Simulation summary

r2SCAN+rVV10 predicts that a slab model of the monoclinic ZrO2 (-111) surface (P21/c, free-standing, 6 cation layers) (each face with 2 H2O taken up, 2 Y-for-Zr substitution plus 1 O vacancy per 44 Å² cell, dopants at the surface) (remark: this method missed its lab check) has a segregation energy ΔE_seg (zero for Y at the film centre, negative = more stable) of -0.884 eV per Y.
r2SCAN on PBEsol geometries predicts that the Cl interstitial at a ⟨100⟩ edge dislocation in molybdenum (Mo) (space group Im-3m, cubic) (⟨100⟩(011) slip system, dislocation line along ⟨011⟩, one defect every 8.9 Å along the dislocation) (remark: this method missed its lab check in other metals) has a dislocation binding energy E_b (E_b > 0 means attraction) of 6.59 eV.
RPBE at r2SCAN's lattice predicts that the C-Sr pair (CO–SrHf) in ferroelectric orthorhombic hafnium oxide (charge +1, at a 3-fold site of O, C1 symmetry, local vibrational mode: the 2nd highest of 2, an asymmetric O-C-O stretch) (remark: its lab check passed, but had no case like this) has a harmonic wavenumber ν̃ of 966 cm^-1.
r2SCAN molecular dynamics predicts that a recoil event initiated on the antimony sublattice of gallium antimonide (GaSb) (space group F-43m, cubic) (primary knock-on atom with 4 bonds to Ga, initial velocity along [0.75 0.4 1], 54° from head-on with a bonded neighbor, aimed 1.4 Å wide of the Sb atom 4.1 Å ahead, 144-atom system at 0 K) has a maximum kinetic energy of any atom other than the PKA at a recoil energy of 6.91 eV of 1.9 eV, a maximum kinetic energy of any atom other than the PKA at a recoil energy of 8.29 eV of 1.7 eV, a maximum kinetic energy of any atom other than the PKA at a recoil energy of 9.95 eV of 2.2 eV, a maximum kinetic energy of any atom other than the PKA at a recoil energy of 11.9 eV of 2.3 eV, a maximum kinetic energy of any atom other than the PKA at a recoil energy of 13.1 eV of 1.0 eV and a maximum kinetic energy of any atom other than the PKA at a recoil energy of 14.3 eV of 1.2 eV.
DFT-PBEsol gives Co interstitial migration in baddeleyite (zirconia) (path: the lowest for long-range travel along one line, charge +2) (remark: a change of spin could lower the barrier; a rival form or path lies close; the supercell may bias an open shell's anisotropy; not checked against measurements) a lowest principal component of the activation elastic dipole tensor, transition state minus the orientation average of the ground state (positive if the crystal expands) of 2.9 eV, an intermediate principal component of the activation elastic dipole, saddle point minus orientation-averaged ground state (positive if it expands the crystal) of 4.4 eV and a max. principal value of the migration dipole tensor, transition state minus orientational average of the ground state (> 0 for expansion) of 14.0 eV.
DFT (r2SCAN) predicts that an In atom (neighbours O at 2.12, 2.13, 2.15, 2.19, 2.36 and 2.53 Å; nearest metal In at 3.02 Å; 4.49 Å from the defect) at an O vacancy with one H 3.1 Å away (charge 0; as H on metal; the missing O was bonded to 2 In and 2 Ga; the metals nearest to the vacant site are Zn at 2.2 Å, In at 2.2 Å, In at 2.3 Å, In at 2.5 Å and Ga at 3.6 Å) in amorphous In-Ga-Zn oxide (In:Ga:Zn = 3:2:1) (remark: a learned potential made the glass; it may ionize in a larger cell; this form is never the stable one in HSE06) has a s-orbital spin population in the atom's PAW sphere of 0.006 electrons, an on-site p spin magnetisation within the PAW radius of 0.001 electrons and an atomic d spin population ρ_d within the PAW radius of 0.000 electrons.
r2SCAN+rVV10 predicts that Ni_1 on clean MgO(100) (remark: this method missed its lab check on metal adatoms) has an adsorption energy referenced to the isolated gas-phase atom (negative if bound) of -1.532 eV.
HSE06 on r2SCAN geometries gives an O atom (bonded to 2 Ga and 1 Zn; 2.90 Å from the defect) at an O vacancy (charge 0; the missing O was bonded to 2 Ga and 1 Zn; nearest metals Ga at 1.5 Å, Ga at 1.7 Å, Zn at 2.0 Å, Zn at 3.5 Å and Ga at 3.6 Å) in amorphous phase of In-Ga-Zn-O with 1:1:2 cation stoichiometry (remark: such values missed their lab check; a learned potential made the glass) a ¹⁷O quadrupole coupling constant (C_Q) of 5.32 MHz.
DFT (r2SCAN) predicts that a Zn atom (bonded to 4 O; 3.84 Å from the defect) at interstitial H (charge +1; as a hydroxyl; nearest metals Zn at 2.4 Å, Ga at 2.7 Å, Zn at 2.8 Å, Ga at 2.8 Å and Zn at 2.9 Å) in InGaZnO4 in a low-density amorphous state at 5.53 g/cm³ (remark: not checked against measurements; a learned potential made the glass; without the cell's charged background, about 0.2 eV higher per unit of positive charge; with the core hole its sign may differ) has a Zn 1s XPS binding energy shift (initial-state approximation) referenced to the mean of all Zn sites in the defect-free film of 0.40 eV and an initial-state ΔBE(Zn 1s) vs. the same atom without the defect of -0.04 eV.
HSE06-D3(BJ)//r2SCAN+rVV10 with a ωB97M-V cluster correction gives the reaction O-In(NMe2)2* + NH3 → O-In(NH2)(NMe2)* + HNMe2 (co-reactant's ligand exchange; following O-H* + In(NMe2)3 → O-In(NMe2)2* + HNMe2; the grafted In is bonded to one O and one OH of the surface) on OH-terminated α-cristobalite SiO2(101) with 4.9 OH nm⁻² as single silanols (cell area 1.63 nm²) (remark: r2SCAN+rVV10 missed its lab check on barriers; a barrierless path may exist; a higher saddle may lie on the way; a lower path may exist; the saddle covers only a later part of the step; the starting surface has a lower form) a ΔE‡ relative to the adsorbed reactants of 0.43 eV and a saddle-point energy relative to the reactant asymptote of -0.44 eV.
HSE06 ΔSCF on r2SCAN geometries gives an O atom (of a hydroxyl; neighbours Zn at 1.98 Å (which has 4 O), Zn at 2.15 Å (4 O), In at 2.16 Å (5 O); H at 0.979 Å; 0.98 Å from the defect) at interstitial H (charge -1; as a hydroxyl; nearest metals Zn at 2.3 Å, Zn at 2.4 Å, Zn at 2.5 Å, In at 2.9 Å and Zn at 2.9 Å) in amorphous In-Ga-Zn oxide (In:Ga:Zn = 5:1:6) (remark: a learned potential made the glass; it may ionize in a larger cell; metals trap two of the electrons, and in HSE06 such forms are almost never as stable as charge +1; includes a lasting rearrangement of the glass; without the cell's charged background, about 0.2 eV higher per unit of positive charge) an O 1s core-level binding energy shift relative to the O average in the defect-free film of 1.19 eV.
B3LYP-D4/C-PCM gives the second intermediate in the aqueous cleavage of the Si-Si bond of SiH(OH)-SiH2 in the ring SiH(OH)(SiH2)5 (a cluster model of amorphous silicon) by HF (3 further explicit waters, etchant at 1 mol/L, associative path; at this point: with the bond broken and a new group on the center) a length of the Si–Si bond to the leaving group of 4.215 Å, a length of the new Si-F bond of 1.635 Å and an entering group–reaction centre–leaving group bond angle of 104 degrees.
DD-PBE0 on HSE06 geometries gives Y on the Si site (YSi) in zinc-blende SiGe (space group F-43m, cubic) (an ordered alloy, charge 0, spin 1/2, about Cs symmetry, nucleus: Ge with 4 Si at 2.40 to 2.42 Å, 3.24 Å from the atom with the most spin) (remark: sensitive to the k-mesh) a net spin within the atom's Voronoi cell of 0.020 electrons.
RPBE ΔSCF on r2SCAN+rVV10 geometries predicts that a surface Ti atom (bonded to 5 N, and to C of the adsorbate; 0.1 Å above the adsorbate-free surface's top heavy atom) beside intact adsorbed HCHO on clean (100) surface of TiN (at a coverage of 0.86/nm²) (remark: its lab check passed, but had no case like this) has a binding energy offset of the titanium 2p3/2 photoemission peak from the substrate's own peak of 0.20 eV.
ωB97M-V/SMD//B3LYP-D4 gives the aqueous cleavage of the Si-Si bond of Si(SiH3)(OH)2-SiH3 (a cluster model of silicon) by HF2⁻ (4 further explicit waters, etchant at 1 mol/L, associative path) (remark: this method missed its lab check) a ΔE(INT3) from separated reactants, cleaved bond and new group on the center of -18.8 kJ/mol, a fourth transition-state electronic energy relative to separated reactants (3×H transfer) of -11.1 kJ/mol and an electronic energy of the exit-channel complex relative to the separated-reactant asymptote of -164.9 kJ/mol.
harmonic transition-state theory on RPBE//rev-vdW-DF2 predicts that the H-transfer step from adsorbed CH3CH2O to the Ni(111) surface, CH3CH2O* → CH3CHO* + H* has a log10 k_fwd (s⁻¹) at 200 °C of 4.1, a log10 k_fwd (s⁻¹) at 300 °C of 5.7, a log10 k_fwd (s⁻¹) at 400 °C of 6.8 and a log₁₀(k_−1/s⁻¹), reverse step, per site with θ = 1 for each reacting adsorbate, T = 300 °C of 8.3.
HSE06 + transition-state theory with a kT/h prefactor gives a Si dangling bond (backed by two Si and one Ge, a model of the Pb1 centre) near the interface of SiO2 on Si0.5Ge0.5(001) strained to the silicon lattice (1.0 Å into the Si0.5Ge0.5 from interface 1, total charge 0, reaction: Si• + HF → Si-F + H) (remark: one path at one site in one model; a route with other bond changes is lower; the released atom ends up bonded, not free; not checked against measurements) a log10 of the forward rate constant (s⁻¹) from the ZPE-corrected barrier at 125 °C of -8.0, a log10 of the forward rate constant (s⁻¹) from the ZPE-corrected barrier at 400 °C of 0.8, a log10 of the ZPE-corrected reverse rate constant in s⁻¹ at 125 °C of -5.3 and a log10 of the ZPE-corrected reverse rate constant in s⁻¹ at 400 °C of 2.4.
PBE0-D3(BJ) on r2SCAN+rVV10 geometries gives the reaction Si-OH + H2S → Si-SH + H2O of one molecule with one Si-OH bond in amorphous Si36O75H6 cell representing SiO2 with one OH per six silicon atoms (local geometry of one 1.61 Å bond selected for an energetically low transition state: target Si linked to 4 O, outgoing O to 1 H and 1 Si at 125° relative to the reacting bond) (remark: the same calculation in r2SCAN+rVV10 missed its lab check on reaction energies; the glass is a bond-switching model) a net reaction energy (zero at infinitely separated molecule and glass, byproduct evolved as free gas, exothermic negative) of 0.69 eV.
ωB97M-V/SMD//B3LYP-D4 gives the aqueous oxidation of the Si-H bond of Si(OH)-H on an edge of a ten-atom cage cut from silicon and capped with H, as on a (100) face (a cluster model of silicon) by peracetic acid with HF (microsolvated by 3 additional waters, 1 M etchant with its components preassociated, oxidation via a stepwise route) (remark: this method missed its lab check) a gas-phase ΔE_el part of the activation Gibbs energy at 25 °C of 49.4 kJ/mol, an implicit solvation contribution to the free energy barrier at 25 °C of -11.9 kJ/mol, a zero-point vibrational energy (ZPVE) contribution to the Gibbs energy of activation at 25 °C of 2.1 kJ/mol, a thermal enthalpy component of the free energy barrier at 25 °C of -1.1 kJ/mol and an entropic contribution (−TΔS‡) to the Gibbs free energy of activation at 25 °C of 61.7 kJ/mol.
optB88-vdW//rev-vdW-DF2 gives a layer of adsorbed C5H7O2 on a Rh(100) slab (1.82 nm² cell, acac: acetylacetonate) (remark: not checked against measurements) an average formation energy per adsorbate at a coverage of 3.9 nm⁻², relative to gas-phase CH4, H2O and H2 of 4.34 eV, an average formation energy per adsorbate at a coverage of 4.4 nm⁻², relative to gas-phase CH4, H2O and H2 of 4.62 eV and an average formation energy per adsorbate at a coverage of 5.0 nm⁻², relative to gas-phase CH4, H2O and H2 of 4.82 eV.
r2SCAN-D4//ωB97X-D3(BJ) gives the pre-reaction complex of the gas-phase insertion SiCl(CH3)3 + SiHCl → CH3Si(CH3)2SiHCl2 (singlet spin state) (remark: not checked against measurements) an enthalpy change from the free reactants at 298 K of -39.2 kJ/mol.
r2SCAN ΔSCF predicts that an O atom (neighbours Ga at 1.81 Å (which has 5 O), Ga at 1.83 Å (5 O), Zn at 1.99 Å (4 O); 3.27 Å from the defect) at an O vacancy holding one H (charge -1; as H on metal; the missing O was bonded to 2 Ga and 2 Zn; nearest metals Zn at 1.6 Å, Ga at 1.8 Å, Ga at 2.1 Å, Zn at 2.2 Å and Ga at 3.2 Å) in amorphous Ga-Zn-O with Ga:Zn = 5:1 (remark: not checked against measurements; a learned potential made the glass; metals trap two of the electrons; without the cell's charged background, about 0.2 eV higher per unit of positive charge) has an O 1s core-level binding energy shift relative to the O average in the defect-free film of -0.75 eV.
DD-RSH-CAM predicts that K on the Ge site (KGe) in Ge4 S1 Se3 (space group P-1, triclinic) (chemically ordered alloy, 2i lattice site, coordination shell of 1 S and 2 Se with mean radius 2.53 Å) has a closest potassium–sulfur distance, charge state -1 of 3.07 Å and a magnitude of the K displacement from its lattice site for defect charge -1 of 0.52 Å.
r2SCAN+rVV10 gives Si-doped wurtzite ZnO with Si on 2.08% of cation sites and charge-compensating vacancies on 2.08% of cation sites (stress-free, one Zn46SiO48 SQS, homogeneous ferroelectric reversal along the path through the layered-hexagonal nonpolar reference) a V‡ per cation site of 22.29 Å^3, a c/a ratio at the saddle point of 1.299 and a calculated band gap (at the transition state) of 1.18 eV.
LAK on r2SCAN geometries gives a Ga atom (bonded to 5 O; to 4 O without the defect; 2.58 Å from the defect) at interstitial H (charge -1; as a hydroxyl; nearest metals Ga at 2.5 Å, Ga at 2.5 Å, Ga at 2.6 Å, Ga at 2.6 Å and Ga at 2.9 Å) in amorphous In-Ga-O with In:Ga = 1:5 (remark: such values missed their lab check; a learned potential made the glass; metals trap two of the electrons, and in HSE06 such forms are almost never as stable as charge +1; includes a lasting rearrangement of the glass) a ⁷¹Ga quadrupolar coupling constant C_Q of -16.5 MHz.
r2SCAN+rVV10//rev-vdW-DF2 gives the reaction AlH(Me-amd)* → Al(Me-amd)* + H* on Al-terminated NiAl(100) (Me-amd: N,N'-dimethylacetamidinate) (remark: this method puts whole depositions too far uphill) a reaction energy relative to isolated adsorbed species, without coadsorbate interactions of -0.13 eV.
LAK on r2SCAN+rVV10 geometries predicts that 2H-MoTe2 (P63/mmc) with Re on 3.12% of the Mo sites (4.1×10²⁰ cm⁻³) (bulk layered crystal, periodic array of neutral dopants, at the undoped r2SCAN+rVV10 lattice, site symmetry mm2, no spin-orbit coupling) (remark: not checked against measurements; another form is close in energy, and other methods may prefer it) has a doping-induced valence-band-edge shift ΔE_v for the lowest split component (minority spin) of -0.158 eV, a minority-spin spectral weight of the lowest VBM sublevel of 12 %, a shift due to doping of the second-lowest minority-spin level arising from the splitting of the valence band maximum (VBM) of 0.015 eV and a spectral weight of the second-lowest-energy component of the split valence band maximum in the minority-spin channel of 87 %.
DFT (r2SCAN) predicts that the In-P pair (InCd–PTe) in zinc-blende cadmium telluride (space group F-43m, cubic) (charge 0, C3v symmetry, atom: the defect's P, with 1 In and 3 Cd as neighbours) has a highest single-atom vibrational wavenumber with all other atoms frozen of 292 cm^-1, a second-highest vibrational wavenumber from the single-atom partial Hessian (all other atoms frozen) of 274 cm^-1 and a single-atom vibrational frequency in the softest direction with all other atoms frozen of 273 cm^-1.
r2SCAN+rVV10 gives the reaction TiCl4 → TiCl3* + Cl* (dissociative adsorption) on bare W(110) (1.13 nm² cell) (remark: a more strongly bound state lies off this path) a change in the pre-reaction adsorption energy on including ZPE of 0.00 eV.
ωB97M-V/SMD//B3LYP-D4 gives the intermediate species in Ga–N bond rupture via HF attack on GaCl2(H2O)-NH2 (a molecular model of GaN) in aqueous medium (3 further explicit waters, etchant at 1 mol/L, a path on which the metal first binds the new group; at this point: with the bond whole and a new group other than water on the metal) a Wiberg bond order (WBO) of the gallium–nitrogen bond to the leaving group of 0.42 and a WBI(Ga–F, new bond) of 0.47.
DFT (r2SCAN) predicts that Ni at the Σ5 (210)[001] symmetric tilt grain boundary of Al (fcc) (interstitial solute, areal density 2.8 nm⁻²) has a smallest distance between an nickel atom and any aluminum atom of 2.40 Å and a GB expansion along the plane normal, referenced to the clean GB of 0.17 Å.
PBE0-D3(BJ) on r2SCAN+rVV10 geometries gives the reaction Si-O + NH3 → Si-NH2 + H-O of one molecule with one Si-O bond in amorphous-phase HfSiO4 (attack at the Si of one SiO4 unit, 1.62 Å bond taken as typical, leaving O shared by 2 Si with a bridging angle of 138°) (remark: barely checked against measurements; a learned potential made the glass; other bonds change too; probably about 0.2 eV too low, to judge by coupled cluster on molecules; the search is unsure in glasses with a metal; includes the molecule's move from another atom, where it may react more easily) an activation energy E_a from the lowest-energy pre-reaction state at the bond of 2.43 eV.